Computed values

Within r²SCAN, an In atom (bonded to 6 O at 2.04 to 2.36 Å) in amorphous indium-zinc oxide (5:1 In:Zn) (sample 3, generated by quenching, no defect introduced) (remark: such values missed their lab check, which had only other elements; a learned potential made the glass) is found to have a quadrupole coupling C_Q of ¹¹⁵In of -188 MHz and a field-gradient asymmetry η of 0.89.
An In atom (bonded to 6 O; 2.63 Å from the defect) at interstitial H (charge +1; as a hydroxyl; nearest metals Ga at 2.4 Å, In at 2.6 Å, In at 2.7 Å, In at 3.4 Å and In at 3.6 Å) in amorphous indium-gallium oxide (3:1 In:Ga) was studied in HSE06 on r2SCAN geometries (remark: such values missed their lab check, which had only other elements; a learned potential made the glass; the sign means little, as η is near 1), where its quadrupole coupling C_Q of ¹¹⁵In equals 244 MHz.